Calculated properties

Y2Cu2O5 in P-62m; r²SCAN+U; maximum atomic magnetic moment μ_max: 0.66 Bohr magnetons; net magnetization: 0.00 T; ferromagnetic stabilization energy relative to the lowest competing magnetic order: -25.6 meV per magnetic atom
KGaTe2 in I4/mcm; r²SCAN+rVV10; density: 4.80 g/cm3; signed distance to the hull of all other phases (positive above): -54 meV atom⁻¹; cohesive energy of the solid: 3.08 eV atom⁻¹
La3GaO6 in Cmc21, temperature: 300; Boltzmann equation in r²SCAN; κ_l,avg at T = 300 K (r²SCAN): 3.19 W/(m·K); lowest directional κ_L at 300 K (r2SCAN, phonon BTE): 2.57 W/(m·K); lattice thermal conductivity anisotropy ratio κ_max/κ_min at 300 K (BTE, r2SCAN): 1.55; mean relative spectral width of the phonon modes at 300 K from Boltzmann transport theory at the r²SCAN level: 2.57 %; r2SCAN BTE coherent share of κ_lat at 300 K: 11.50 %
Ta5Ir3O in P6_3/mcm, (0001) surface; r²SCAN; vacuum work function: 4.25 eV